First-principles data

r²SCAN predicts that CaSc2B6 (space group P6/mmm) has a ΔHf of -0.68 eV/atom.
r²SCAN+rVV10 predicts that sodium hydroselenide (NaHSe) (space group R3m, No. 160) has a ΔHf of -0.70 eV/atom. Measurements on NaHSe (phase not stated) find a formation enthalpy of -27.8 kcal/mol (298 K).
r²SCAN gives LuAg2 (space group P6222, No. 180) a ΔHf of -0.21 eV/atom.
r²SCAN gives Ti4RhAg (space group P4/mmm, No. 123) a ΔHf of -0.34 eV/atom.
r²SCAN gives Ni2BeGa (space group Fm-3m, No. 225) a ΔHf of -0.37 eV/atom.
r²SCAN predicts that Pt3Si5P (space group Imm2) has a ΔHf of -0.34 eV/atom.
r²SCAN gives Ni3InAs (space group Pbcm, No. 57) a ΔHf of -0.21 eV/atom.
r²SCAN predicts that LiB3 (space group I4/mcm, No. 140) has a ΔHf of -0.27 eV/atom.